Calculated properties

Within r2SCAN meta-GGA, Sr2InVO6 (strontium indium vanadium oxide) (Fm-3m) (+0.75% shear deformation between [110] and [001]) is found to have a harmonic average of the effective mass of holes over crystal directions of 1.218 m_e, a strain energy of 0.169 meV per atom and a shearing stress (τ) of 0.564 GPa. O3 Si1 Zn1 (R3c) was studied in DFT (PBEsol), where its harmonic average of the effective mass of holes over crystal directions equals 1.998 m_e. 8H-SiC (+0.8% [1-100] uniaxial strain) was studied in DFT (PBE), where its harmonic average of the effective mass of holes over crystal directions equals 0.624 m_e, its strain energy equals 0.933 meV per atom and its applied uniaxial stress (σ > 0 for tension) equals 3.621 GPa. Experiment gives unstrained SiC (alpha, wurtzite, P63mc) a hole mass of 1 m_e (300 K). Cd4 S1 Se2 Te1 (Cm) (-1% [010] uniaxial strain) was studied in DFT (PBE), where its harmonic average of the effective mass of holes over crystal directions equals 0.150 m_e, its strain energy equals 0.461 meV per atom and its applied uniaxial stress (σ > 0 for tension) equals -0.444 GPa. Within rSCAN, As3 In4 P1 (Cm) (remark: doubtful: the gap is so narrow that the bands may be inverted) is found to have a harmonic average of the effective mass of holes over crystal directions of 0.054 m_e. F1 K2 O3 P1 (Pnma) (uniaxially strained by +2.4% along [100], zero transverse strain) was studied in r2SCAN meta-GGA (remark: doubtful), where its harmonic average of the effective mass of holes over crystal directions equals 3.572 m_e. γ-Zn3P2O8 (P21/c) was studied in DFT-LDA, where its harmonic average of the effective mass of holes over crystal directions equals 1.957 m_e. Within GFN1-xTB (tight binding), a nanosheet of W2MoS6 (tungsten molybdenum sulfide) (εxx = +4.8%, other strain components zero, x ∥ shortest lattice vector) is found to have a harmonic average of the effective mass of holes over crystal directions of 0.926 m_e, a strain energy of 20.38 meV per atom and a uniaxial stress as force per unit width (positive for tension) of 4.254 N/m. Within optB88-vdW, PbSnZr2O6 (P4/mmm) (remark: doubtful) is found to have a harmonic average of the effective mass of holes over crystal directions of 0.451 m_e. MgZnSe2 (magnesium zinc selenide) (Cm) was studied in DFT (PBE), where its harmonic average of the effective mass of holes over crystal directions equals 0.346 m_e. Within PBE+D3(BJ), Al1 B5 N3 Sb3 (C2) is found to have a harmonic average of the effective mass of holes over crystal directions of 0.317 m_e. Within DFT (PBE), Pb3Zr2SnO9 (lead zirconium tin oxide) (P4mm) is found to have a harmonic average of the effective mass of holes over crystal directions of 0.745 m_e.